First-principles data

A Co substitutional on Si (Co_Si) in orthorhombic silicon carbodiimide nitride in Aea2 was studied in r2SCAN with HSE06 band edges (remark: this method missed its lab check on levels), where its zero phonon line (hole capture at charge -2) equals 3.22 eV, its relaxation energy (hole capture at charge -2) equals 0.55 eV, its mean phonon energy (hole capture at charge -2) equals 119 meV, its lower bound on the Huang Rhys factor (hole capture at charge -2) equals 4.6, its classical barrier to nonradiative capture (hole capture at charge -2) equals 3.28 eV and its emission width at 300 K (hole capture at charge -2) equals 0.61 eV.